Simulation summary

Task: estimate the r²SCAN result for Ba4FeZnN2 (P4/mmm, No. 123).
Answer: ratio of the second-greatest to the greatest of the three principal plasma energies 1, share of sunlight that a flat surface absorbs 59 %, transmittance of daylight through a film 10 nm thick 45 %, plasmonic quality −ε1/ε2 at 633 nm 0.00, reflectance at 633 nm 41 % and contrast of the reflectance between polarisations at 633 nm 6 points

Q: What does r2SCAN+rVV10 give for Bi17Te2 (R-3m, No. 166)?
A: The ratio of the second-greatest to the greatest of the three principal plasma energies is 1, the share of sunlight that a flat surface absorbs is 28 %, the transmittance of daylight through a film 10 nm thick is 11 %, the plasmonic quality −ε1/ε2 at 633 nm is 0.57, the reflectance at 633 nm is 74 % and the contrast of the reflectance between polarisations at 633 nm is 6 points.

Task: estimate the r²SCAN result for PrRh2SbN (Cmcm, No. 63).
Answer: ratio of the second-greatest to the greatest of the three principal plasma energies 0.98, share of sunlight that a flat surface absorbs 48 %, transmittance of daylight through a film 10 nm thick 29 %, plasmonic quality −ε1/ε2 at 800 nm 0.00, reflectance at 800 nm 52 % and contrast of the reflectance between polarisations at 800 nm 12 points

Task: estimate the r²SCAN result for Hg2Ga3 (I-43d, No. 220).
Answer: ratio of the second-greatest to the greatest of the three principal plasma energies 1, share of sunlight that a flat surface absorbs 16 %, transmittance of daylight through a film 10 nm thick 16 %, plasmonic quality −ε1/ε2 at 633 nm 1.62, reflectance at 633 nm 84 % and contrast of the reflectance between polarisations at 633 nm 0 points